compound	symmetry	functional	colour parameter L*	a* value	colour coordinate b*	colour coordinate C* (CIELAB)
CuAuGa2Se4	I-42m	DFT (r2SCAN)	58	3	-2	4